r²SCAN+U gives MgFeInO4 (space group Imma) a heat of formation of -2.13 eV per atom.